DFT results

CoNiGeSi (P21), (001) surface, 4.6 Å film by PBEsol -> calculated band gap 0.00 eV
PtAu (11-20) surface (P-6m2, no. 187), 9.7 Å film by PBEsol -> mean distance to the nearest neighbour 2.686 Å, distance between the film's outermost nuclei 8.505 Å, shortest distance between two atoms 2.609 Å
ferroelectric orthorhombic zirconia, N-for-O substitution (3-fold site), 12.5% N by r2SCAN -> lattice constant a 5.297 Å, lattice constant b 5.099 Å, lattice constant c 5.145 Å, mean distance from the doped site to its 3 nearest neighbours 2.189 Å, change in volume per atom 1.488 %
MnFe₂Ni (110) surface (Pmmm, no. 47), 4.1 Å film by PBE -> density of states within about 0.2 eV of the Fermi level 1.128 states/eV per atom, spin polarisation near the Fermi level -68.44 %, largest spin moment on one atom 3.615 μB
MgZn5S6 (P3m1), P substituting for S (site 4 of 6), 1 in 18 by PBE -> lattice constant a 3.869 Å, lattice constant c 19.19 Å, mean distance from the doped site to its 4 nearest neighbours 2.446 Å, change in volume per atom 0.468 %
lanthanum indate (R-3c, no. 167) by PBEsol -> highest zone-centre vibration of the computed cell 628.0 cm⁻¹
RuNiAl₃ (100) surface (I4mm, no. 107), 7.6 Å film by PBEsol -> work function 4.16 eV
In₂GaP₃ (100) surface (I-4m2, no. 119), 8.1 Å film by PBEsol -> electron affinity 4.08 eV
tungsten (110) surface, 6.8 Å film by LDA -> density of states within about 0.2 eV of the Fermi level 0.937 states/eV per atom
tin, (111) slab, about 8 Å thick, with Ag for the outermost Sn by LDA -> work function 4.58 eV
Sn6Ge3Si5 (Cm) by r2SCAN -> density of states within about 0.4 eV of the Fermi level 0.072 states/eV per atom
AgAl₅ (C2/m, no. 12) by r2SCAN -> density of states within about 0.2 eV of the Fermi level 0.327 states/eV per atom
PdNb₂O₃S₃ (Cm, no. 8) by PBE+D3(BJ) -> lattice constant a 11.18 Å, lattice constant b 3.052 Å, lattice constant c 9.234 Å, density 5.125 g/cm³, mean distance to the nearest neighbour 2.163 Å, β of the conventional cell 116.1 °
ZrSiC₂ (11-20) surface (P6₃mc, no. 186), 8.2 Å film by PBEsol (remark: doubtful: the cells may differ in a second way, such as a distortion that only some of them made, so their differences needn't come from the stated change) -> surface energy 1.22 J/m²
LaNd₃Zr₄O₁₄ (R-3m, no. 166) by MACE-MPA-0 (machine-learned potential) -> energy of formation -3.59 eV per atom
IrO2 (P42/mnm), neutral O vacancy, 24-atom cell by PBEsol -> mean outward shift of the defect site's first shell of neighbours -0.130 Å, largest shift of a host atom 0.204 Å
Al₃B₂P₅ (Imm2, no. 44) by PBE -> lattice constant a 3.583 Å, lattice constant b 18.49 Å, lattice constant c 5.096 Å, density 2.532 g/cm³, mean distance to the nearest neighbour 2.131 Å, shortest distance between two atoms 2.003 Å
ReVS₃Te (Pmn2₁, no. 31), freestanding sheet, 1 layer by SCAN (remark: doubtful) -> electron affinity 3.81 eV
Cd₂Hg₃Se₂Te₃ (Cm, no. 8), neutral Hg vacancy (site 3 of 3), 30-atom cell, from the pure elements by PBE -> defect formation energy 1.77 eV
chalcopyrite zinc silicon phosphide (110) surface (I-42d, no. 122), 17.2 Å film by PW91 -> electron affinity 4.65 eV
LiBSiO₄ (I-4, no. 82) by PBE0 -> calculated widest gap near the Fermi level 9.359 eV, calculated gap between filled and empty levels 9.359 eV
HfTiSe2Te2 (Pm), sheet, 2 layers by r²SCAN+rVV10 -> density of states within about 0.2 eV of the Fermi level 0.267 states/eV per atom
WMo3Se3Te5 (Pm), neutral Te vacancy (site 3 of 5), 24-atom cell by PBE+D3(BJ) -> density of states within about 0.4 eV of the Fermi level 0.410 states/eV per atom
TaWN₂ (11-20) surface (P-6m2, no. 187), 4.3 Å film by PBEsol -> mean distance to the nearest neighbour 2.090 Å, distance between the film's outermost nuclei 2.758 Å, shortest distance between two atoms 2.043 Å